{"compound": "bixbyite In2O3", "space_group": "Ia-3", "system": "C on O's site next to a vacancy of O, charge +1, spin 1/2, about C1 symmetry, nucleus: In with 5 O at 2.18 to 2.26 Å and 1 C at 2.21 Å, 2.21 Å from the atom with the most spin", "method": "r2SCAN on HSE06 geometries", "remark": "this charge is never the stable one; the isotropic part lacks core polarization", "¹¹⁵In isotropic hyperfine constant [MHz]": -78.7, "axial hyperfine parameter b for indium-115 (with A∥ = a + 2b) [MHz]": 6.79}
{"compound": "InGaZnO4", "space_group": "P2/m, monoclinic", "system": "In-site vacancy (VIn), Ga and Zn ordered in rows, charge -1, spin 1, on the In site with 6 O at a mean 2.19 Å, about C2h symmetry, nucleus: In with 6 O at 2.12 to 2.28 Å, 3.98 Å from the atom with the most spin, mean of 2 alike", "method": "PBEsol on HSE06 geometries", "remark": "this charge is never the stable one; the isotropic part lacks core polarization", "¹¹⁵In isotropic hyperfine constant [MHz]": -13.1, "axial hyperfine parameter b for indium-115 (with A∥ = a + 2b) [MHz]": 0.04}